First-principles data

| Crystal | Space group | System | Functional | Result |
|---|---|---|---|---|
| ErRuNiSi2 | I-4m2 | - | DFT (PBE) | cell volume per atom 15.8 Å³ per atom |
| thorite (ThSiO4) | - | (110) facet, 7.6 Å film | HSE06 hybrid DFT | ionization potential (IP) 8.05 eV |
| SnGe4Si7 | P1, No. 1 | Sb(Ge) center (site 1 of 4), 1 in 8 | PET-MAD-S 1.6 (machine-learned potential) | substitution energy E_sub 0.73 eV |
| InAl2P3(11-20) surface | P3m1, No. 156 | 6.0 Å film | DFT-LDA | ionization potential (IP) 5.70 eV |
| Nb2CSn MAX phase | - | Sb(Sn) center, 12.5% Sb | r2SCAN meta-GGA | a 3.283 angstrom; c 13.65 angstrom; ⟨dNN⟩ (dopant site, 12-fold coordination) 3.118 angstrom; relative change in volume per atom 0.190 % |
| Pb2TiSnO6(010) surface | Amm2, No. 38 | 4.0 Å film | DFT-LDA | calculated minimum vertical band gap 1.372 eV |
| Si7C | P-4m2, No. 115 | O(C) center, 1 in 4 | DFT (PBEsol) | density of states N(E) averaged over approximately EF ± 0.4 eV 0.061 states/eV per atom |
| RuIrGaAl | P4mm | (110) surface, 8.5 Å film | DFT (PBEsol) | surface energy γ 2.22 J/m^2 |
| ZnSe | - | (110) surface slab, about 8 Å thick, with O for the outermost Se | PBE0@PBE | electron affinity (EA) 4.32 eV |
| Ti4CN3(010) surface | C2/m, No. 12 | 6.0 Å film | DFT (PBEsol) | work function φ 3.63 eV |
| MoW2O9 | P-3m1 | - | r2SCAN meta-GGA | cell volume per atom 13.7 Å³ per atom |
| ordered Cd0.5Zn0.5S | Pm, No. 6 | neutral Zn(S) center (site 5 of 6), 24-atom cell, from the pure elements | MACE-MPA-0 (machine-learned potential) | E_form 3.49 eV |